First-principles data

[DFT-r2SCAN] Ba2Ca(BO3)2(20-1) (C2/m, #12), BO-terminated, with Ba beneath, from the bulk band edges: ionization energy = 5.37 eV
[r²SCAN+rVV10 with HSE06 band edges] ThNI (P4/nmm, #129), I interstitial (I_i): (+/0) thermodynamic transition level above the valence band edge = 1.77 eV, (+/0) thermodynamic transition level below the conduction band edge = 1.95 eV, (0/-) thermodynamic transition level above the valence band edge = 2.12 eV, (0/-) thermodynamic transition level below the conduction band edge = 1.60 eV